Computed values

1. BaYPt2 in P4/mmm, (110) surface, 5.0 Å film: r²SCAN (remark: doubtful) N(E) within ~0.2 eV of E_F 0.493 states/eV per atom
2. RhSn2(110) slab in Fm-3m, 11.2 Å thick: r²SCAN (remark: doubtful) N(E) within ~0.2 eV of E_F 0.469 states/eV per atom
3. Ti2PdSi2(100) slab in P4/mbm, 9.3 Å thick: MS-B86bl N(E) within ~0.2 eV of E_F 0.763 states/eV per atom
4. SrCa2Al(110) slab in P4mm, 8.2 Å thick: AM05 N(E) within ~0.2 eV of E_F 0.932 states/eV per atom
5. Zr2AlSi2(010) slab in C2/c, 7.8 Å thick: r2SCAN+SOC N(E) within ~0.2 eV of E_F 0.476 states/eV per atom
6. hexagonal hafnium diboride(11-20) slab, 10.9 Å thick: r²SCAN N(E) within ~0.2 eV of E_F 0.392 states/eV per atom
7. CaSn4Se6(010) slab in Cmm2, 8.8 Å thick: GGA-PBEsol (remark: doubtful) N(E) within ~0.2 eV of E_F 0.464 states/eV per atom
8. Fe5O8(110) slab in C2/m, 14.3 Å thick: r2SCAN+rVV10 N(E) within ~0.2 eV of E_F 0.193 states/eV per atom, DOS spin polarization near E_F -99.93 %, maximum local spin moment 4.045 μB
9. Sc2Sb in P4/nmm: r²SCAN N(E) within ~0.2 eV of E_F 0.850 states/eV per atom
10. Ta8Pd(100) slab in I4/mmm, 19.3 Å thick: GGA-PBEsol N(E) within ~0.2 eV of E_F 0.926 states/eV per atom
11. ScAuZnIn in F-43m, (110) surface, 11.7 Å film: optB88-vdW N(E) within ~0.2 eV of E_F 0.460 states/eV per atom
12. Ti2Ag in I4/mmm, (101) surface, 11.3 Å film: HSE N(E) within ~0.2 eV of E_F 0.511 states/eV per atom
13. Bi3Se3O(0001) slab in P6_3/m, 9.0 Å thick: r²SCAN N(E) within ~0.2 eV of E_F 0.278 states/eV per atom
14. Au3Ag in P63/mmc, (0001) surface, 4.8 Å film: r²SCAN (remark: doubtful) N(E) within ~0.2 eV of E_F 0.191 states/eV per atom
15. ScCrAs2(11-20) slab in R-3m, 7.5 Å thick: LDA N(E) within ~0.2 eV of E_F 0.608 states/eV per atom, DOS spin polarization near E_F 41.94 %, maximum local spin moment 3.106 μB
16. CrNi5Zn4(110) slab in P4/mmm, 7.3 Å thick: HSEsol (remark: doubtful) N(E) within ~0.2 eV of E_F 0.283 states/eV per atom
17. ScZrIn, (100) film, about 8 Å thick, with Tl for the outermost In: TASK N(E) within ~0.2 eV of E_F 0.788 states/eV per atom
18. CaAu2GaAl, (100) surface slab, thickness t ≈ 8 Å: MS-B86bl N(E) within ~0.2 eV of E_F 0.552 states/eV per atom
19. BaMgAu2Ga(100) slab in I-4m2, 6.6 Å thick: vdW-DF-C09 (remark: doubtful) N(E) within ~0.2 eV of E_F 0.444 states/eV per atom
20. ScZrRuIr(110) slab in F-43m, 11.4 Å thick: GGA-PBEsol N(E) within ~0.2 eV of E_F 0.710 states/eV per atom
21. gadolinium chromate(V) (GdCrO4), (110) surface slab, t ≈ 10 Å, outermost O atoms replaced with S: GGA-PBEsol N(E) within ~0.2 eV of E_F 0.572 states/eV per atom, DOS spin polarization near E_F 98.50 %, maximum local spin moment 6.887 μB
22. TiRu2Al(110) slab in P4/mmm, 4.3 Å thick: LDA N(E) within ~0.2 eV of E_F 1.244 states/eV per atom
23. MnP-type tungsten phosphide(110) slab, 5.6 Å thick: GGA-PBEsol N(E) within ~0.2 eV of E_F 0.566 states/eV per atom
24. WMoCr(11-20) slab in P3m1, 6.5 Å thick: HSE (remark: doubtful) N(E) within ~0.2 eV of E_F 0.638 states/eV per atom